formula	space group	case	method	result	experiment
MoWSe4	-	2D slab, both in-plane lattice constants changed by +3%	DFT-r2SCAN	theoretical direct band gap 1.275 eV	-
AlB2-type tantalum diboride	-	-	DFT-r2SCAN	Debye temperature derived from elastic moduli 642.5 K	Debye temperature 545 K
VLi2NaO4	No. 31	-	DFT-r2SCAN	magnetic moment 0.0 μ_B/atom	-
LaAs (lanthanum arsenide)	No. 194	wurtzite input cell	MACE-MPA-0 (machine-learned potential)	polycrystalline shear modulus in the Voigt-Reuss-Hill approximation 17.32 GPa; polycrystalline Young's modulus (Hill) 47.16 GPa; energy relative to the rock-salt phase 212.5 meV atom⁻¹	-